First-principles data

Calculations on V₂SeS (P6̄m2) with PBEsol (remark: not the ground state) yield a total magnetic moment per atom of 0.94 μ_B/atom. Calculations on CoNiAl₂ (Cmmm) (under biaxial strain of +0.5% in the (001) plane) with PBEsol yield a cell length a of 5.731 Å, a unit-cell parameter b of 11.54 Å, a c lattice constant of 2.797 Å, a mass per unit volume of 6.164 g cm⁻³, a ⟨dNN⟩ of 2.461 Å and a smallest first-neighbour distance of aluminum of 2.456 Å. With PBEsol, we obtain for SnSi₅C₃Ge₃ (Pm) a volume per atom of 15.1 Å3/atom. With r2SCAN, we obtain for MnCo₃ (Pm3̄m) (remark: doubtful) a second-order elastic constant C11 of 135.0 GPa, a second-order elastic constant C12 of 145.1 GPa and a second-order elastic constant C44 of 85.07 GPa.